Computed values

With ωB97M-V/C-PCM//B3LYP-D4, we obtain for the aqueous cleavage of the Si-C bond of SiF-CH2 at a corner of the cage Si4(CH2)6, whose other corners bear H (a cluster model of SiC) by water (3 further explicit waters, in pure water, associative path) (remark: this method missed its lab check) a largest free energy barrier at 25 °C measured from the reactants or any preceding minimum of 201.7 kJ mol⁻¹ and a lg(k/s⁻¹) per bond from Eyring theory in pure H2O at 25 °C of -22.6.
Calculations on the breaking of the Si–N linkage by the HF2⁻ ion in water for hydrogen-rich nitride or polysilazane modeled as the SiH2(NH2)-NHSiH3 cluster (3 further explicit waters, etchant at 1 mol/L, associative path) with DLPNO-CCSD(T)/CBS//B3LYP-D4 plus ωB97M-V/SMD solvation (remark: this method missed its lab check; probably overstates the barrier, as another protonated group would leave first; ωB97M-V's Si-N barriers are far below those from measured etch rates) yield a largest free energy barrier at 25 °C measured from the reactants or any preceding minimum of 46.9 kJ mol⁻¹ and a log10 k (Eyring, per bond, k in s⁻¹, 25 °C, 1 M etchant) of 4.6.
With ωB97M-V/C-PCM//B3LYP-D4, we obtain for the Si–N bond-breaking reaction between HF and Si(NH2)3-NHSi(NH2)3 (silicon nitride in the cluster approximation) under aqueous conditions (3 further explicit waters, etchant at 1 mol/L, associative path) (remark: this method missed its lab check; probably overstates the barrier, as another protonated group would leave first; ωB97M-V's Si-N barriers are far below those from measured etch rates) a largest free energy barrier at 25 °C measured from the reactants or any preceding minimum of 59.4 kJ mol⁻¹ and a log10 k (Eyring, per bond, k in s⁻¹, 25 °C, 1 M etchant) of 2.4.
Calculations on Si–N bond cleavage by F⁻ in the silicon nitride cluster model Si(OH)3-NHSi(OH)3 in aqueous solution (3 further explicit waters, etchant at 1 mol/L, associative path) with LC-ωPBE-D3(BJ)/SMD//B3LYP-D4 (remark: this method missed its lab check; ωB97M-V's Si-N barriers are far below those from measured etch rates) yield a largest free energy barrier at 25 °C measured from the reactants or any preceding minimum of 56.0 kJ mol⁻¹ and a log10 k (Eyring, per bond, k in s⁻¹, 25 °C, 1 M etchant) of 3.0.
With DLPNO-CCSD(T)/CBS//B3LYP-D4 plus ωB97M-V/SMD solvation, we obtain for the reaction of HF(aq) with the low-k SiOCH model cluster Si(CH3)(OH)2-OH that cleaves the Si–O bond (3 further explicit waters, etchant at 1 mol/L, associative path) (remark: this method missed its lab check) a largest free energy barrier at 25 °C measured from the reactants or any preceding minimum of 81.1 kJ mol⁻¹ and a log10 k (Eyring, per bond, k in s⁻¹, 25 °C, 1 M etchant) of -1.4.
With r2SCAN-D4/SMD//B3LYP-D4, we obtain for the water-induced splitting of the Si–N linkage of Si(NH2)F2-NHSiH3 (a molecular model of silicon nitride) in aqueous media (3 further explicit waters, in pure water, an alternative to the lowest path found, associative path) (remark: this method missed its lab check; the vibrations don't confirm a saddle; ωB97M-V's Si-N barriers are far below those from measured etch rates) a largest free energy barrier at 25 °C measured from the reactants or any preceding minimum of 61.2 kJ mol⁻¹.
With DLPNO-CCSD(T)/CBS//B3LYP-D4 plus ωB97M-V/SMD solvation, we obtain for H3O⁺-assisted Si–O bond cleavage by HF in the low-k organosilicate cluster model Si(CH3)2(OH)-OH in aqueous solution (3 further explicit waters, etchant at 1 mol/L, its parts already together, direct path with no adduct) (remark: this method missed its lab check) a largest free energy barrier at 25 °C measured from the reactants or any preceding minimum of 64.8 kJ mol⁻¹ and a common logarithm of the transition-state theory (TST) rate per bond per second with 1 molar pre-associated etchant at 25 °C of 1.4.
With ωB97M-V/SMD//B3LYP-D4, we obtain for the aqueous cleavage of the Si-N bond of Si(OH)-NH at a corner of the cage Si4(NH)6, whose other corners bear H (a cluster model of silicon nitride) by water (helped by H3PO4) (3 further explicit waters, etchant at 1 mol/L, associative path) (remark: this method missed its lab check; ωB97M-V's Si-N barriers are far below those from measured etch rates) a largest free energy barrier at 25 °C measured from the reactants or any preceding minimum of 52.3 kJ mol⁻¹ and a log10 k (Eyring, per bond, k in s⁻¹, 25 °C, 1 M etchant) of 3.6.
Calculations on Ge–Si bond cleavage in Ge(SiH3)2(OH)-SiH3 (a cluster model of SiGe) by F⁻ in aqueous solution (3 further explicit waters, etchant at 1 mol/L, an alternative to the lowest path found, direct path with no adduct) with ωB97M-V/C-PCM//B3LYP-D4 (remark: this method missed its lab check; rough, as a constrained structure stands in for a saddle; ωB97M-V's barriers for Ge and SiGe are far above those from measured etch rates) yield a largest free energy barrier at 25 °C measured from the reactants or any preceding minimum of 140.6 kJ mol⁻¹.
Calculations on the aqueous cleavage of the In-O bond of In(OH)2(H2O)-OGa(OH)2(H2O) (a cluster model of an oxide of In, Ga, Zn or Sn, such as IGZO or ITO) by H3PO4 (3 further explicit waters, etchant at 1 mol/L, a path on which the metal first binds the new group) with LC-ωPBE-D3(BJ)/SMD//B3LYP-D4 (remark: this method missed its lab check; the metal has fewer neighbors than in many solids, so may react far more easily than its film; the metal may hold too few waters; ωB97M-V's barriers on metals are below measured ones; forms with a further bridge, which can be much lower, were left out) yield a largest free energy barrier at 25 °C measured from the reactants or any preceding minimum of 44.7 kJ mol⁻¹ and a log10 k (Eyring, per bond, k in s⁻¹, 25 °C, 1 M etchant) of 5.0.
With ωB97M-V/C-PCM//B3LYP-D4, we obtain for the aqueous cleavage of the Si-O bond of Si(OH)2F-OSi(OH)3 (a cluster model of SiO2) by OH⁻ (1 further explicit water, etchant at 1 mol/L, an alternative to the lowest path found, associative path) (remark: this method missed its lab check; with so few waters the separated reactants lie too high, so the etchant seems too reactive) a largest free energy barrier at 25 °C measured from the reactants or any preceding minimum of 53.7 kJ mol⁻¹.
With PBE0-D3(BJ)/SMD//B3LYP-D4, we obtain for the aqueous cleavage of the Si-N bond of Si(NH2)3-N(SiH3)2 (a cluster model of silicon nitride) by water (helped by H2PO4⁻) (3 further explicit waters, etchant at 1 mol/L, associative path) (remark: this method missed its lab check; probably overstates the barrier, as another protonated group would leave first; a lower path may exist; ωB97M-V's Si-N barriers are far below those from measured etch rates) a ΔG‡ at 25 °C (maximum rise in G from the reactants or any prior on- or off-path minimum) of 120.6 kJ mol⁻¹ and a log10 k (Eyring, per bond, k in s⁻¹, 25 °C, 1 M etchant) of -8.3.
With LC-ωPBE-D3(BJ)/SMD//B3LYP-D4, we obtain for Ge-H oxidation of the Ge model cluster GeH(GeH3)2-H by ClO⁻(aq) (3 further explicit waters, etchant at 1 mol/L, one-step oxidation) (remark: this method missed its lab check; B3LYP-D4 and ωB97M-V disagree, so the saddle may be misplaced; ωB97M-V's barriers for Ge and SiGe are far above those from measured etch rates) a largest free energy barrier at 25 °C measured from the reactants or any preceding minimum of 152.3 kJ mol⁻¹ and a log10 k (Eyring, per bond, k in s⁻¹, 25 °C, 1 M etchant) of -13.9.
Calculations on the aqueous Si(OH)F2-H + HF reaction (Si-H cleavage) (3 further explicit waters, etchant at 1 mol/L, associative path) with LC-ωPBE-D3(BJ)/SMD//B3LYP-D4 (remark: this method missed its lab check) yield a largest free energy barrier at 25 °C measured from the reactants or any preceding minimum of 66.0 kJ mol⁻¹ and a log10 k (Eyring, per bond, k in s⁻¹, 25 °C, 1 M etchant) of 1.2.
With ωB97M-V/SMD//B3LYP-D4, we obtain for the rupture of the Si–O bond of Si(NHSiH3)2(OH)-OSiH3 (a model cluster for silicon oxynitride) by a water molecule with the aid of H3PO4 in aqueous solution (3 further explicit waters, etchant at 1 mol/L, associative path) (remark: this method missed its lab check) a largest free energy barrier at 25 °C measured from the reactants or any preceding minimum of 65.1 kJ mol⁻¹, a log10 k (Eyring, per bond, k in s⁻¹, 25 °C, 1 M etchant) of 1.4 and a log_10 of the per-bond second-order Eyring rate constant (M⁻¹ s⁻¹) at 25 °C in the dilute limit of 1.4.
Calculations on the Si–N bond-breaking reaction between H3PO4 and Si(NHSiH3)2(NH2)-NH2 (silicon nitride in the cluster approximation) under aqueous conditions (3 further explicit waters, etchant at 1 mol/L, an alternative to the lowest path found, associative path) with PBE0-D3(BJ)/SMD//B3LYP-D4 (remark: this method missed its lab check; rough, as a constrained structure stands in for a saddle; ωB97M-V's Si-N barriers are far below those from measured etch rates) yield a largest free energy barrier at 25 °C measured from the reactants or any preceding minimum of 33.0 kJ mol⁻¹.
Calculations on the breaking of the Ga-P bond in a cluster model of GaP, Ga(OH)2(H2O)-PH2, on reaction with HF in the aqueous phase (1 further explicit water, etchant at 1 mol/L, a path on which the metal first binds the new group) with PBE0-D3(BJ)/SMD//B3LYP-D4 (remark: this method missed its lab check; the metal has fewer neighbors than in many solids, so may react far more easily than its film; the metal may hold too few waters; ωB97M-V's barriers on metals are below measured ones) yield a largest free energy barrier at 25 °C measured from the reactants or any preceding minimum of 57.7 kJ mol⁻¹ and a log10 k (Eyring, per bond, k in s⁻¹, 25 °C, 1 M etchant) of 2.7.
With r2SCAN-D4/SMD//B3LYP-D4, we obtain for the aqueous cleavage of the Si-O bond of Si(OH)2(O⁻)-OSiH3 (a cluster model of SiO2 in an alkali) by OH⁻ (3 further explicit waters, etchant at 1 mol/L, associative path) (remark: this method missed its lab check; continuum solvation is poor at so high a charge) a largest free energy barrier at 25 °C measured from the reactants or any preceding minimum of 55.9 kJ mol⁻¹ and a log10 k (Eyring, per bond, k in s⁻¹, 25 °C, 1 M etchant) of 3.0.
With ωB97M-V/SMD//B3LYP-D4, we obtain for the aqueous cleavage of the B-O bond of B(OH)2-OPO(OH)2 (a cluster model of borophosphosilicate glass) by HF with H3O⁺ (3 further explicit waters, etchant at 1 mol/L, its parts already together, an alternative to the lowest path found, associative path) (remark: this method missed its lab check) a largest free energy barrier at 25 °C measured from the reactants or any preceding minimum of 32.6 kJ mol⁻¹.
Calculations on the aqueous-phase reaction of NH3 with Si(SiH3)(OH)2-SiH3 (Si cluster model) that breaks the Si-Si bond (3 further explicit waters, etchant at 1 mol/L, an alternative to the lowest path found, associative path) with ωB97M-V/SMD//B3LYP-D4 (remark: this method missed its lab check) yield a largest free energy barrier at 25 °C measured from the reactants or any preceding minimum of 92.6 kJ mol⁻¹.
With ωB97M-V/C-PCM//B3LYP-D4, we obtain for the Si–N bond-breaking reaction between HF and Si(NH2)2(OH)-NHSiH3 (silicon nitride in the cluster approximation) under aqueous conditions (3 further explicit waters, etchant at 1 mol/L, an alternative to the lowest path found, associative path) (remark: this method missed its lab check; ωB97M-V's Si-N barriers are far below those from measured etch rates) a largest free energy barrier at 25 °C measured from the reactants or any preceding minimum of 63.7 kJ mol⁻¹.
Calculations on Si–N bond cleavage by F⁻ in the silicon nitride cluster model Si(NHSiH3)2F-NHSiH3 in aqueous solution (3 further explicit waters, etchant at 1 mol/L, associative path) with DLPNO-CCSD(T)/CBS//B3LYP-D4 plus ωB97M-V/SMD solvation (remark: this method missed its lab check; ωB97M-V's Si-N barriers are far below those from measured etch rates) yield a largest free energy barrier at 25 °C measured from the reactants or any preceding minimum of 89.1 kJ mol⁻¹ and a log10 k (Eyring, per bond, k in s⁻¹, 25 °C, 1 M etchant) of -2.8.
Calculations on the aqueous cleavage of the Si-C bond of Si(OH)3-CH=CH2 (a cluster model of a low-k film, as made or after a plasma) by HF (3 further explicit waters, etchant at 1 mol/L, an alternative to the lowest path found, direct path with no adduct) with DLPNO-CCSD(T)/CBS//B3LYP-D4 plus ωB97M-V/SMD solvation (remark: this method missed its lab check) yield a largest free energy barrier at 25 °C measured from the reactants or any preceding minimum of 166.3 kJ mol⁻¹.
Calculations on Si–C bond cleavage in the SiC or SiCO cluster model Si(CH2SiH3)2(OH)-CH2SiH3 by HF2⁻ in aqueous solution (3 further explicit waters, etchant at 1 mol/L, an alternative to the lowest path found, dissociative path) with PBE0-D3(BJ)/SMD//B3LYP-D4 (remark: this method missed its lab check; rough, as a constrained structure stands in for a saddle) yield a largest free energy barrier at 25 °C measured from the reactants or any preceding minimum of 167.2 kJ mol⁻¹.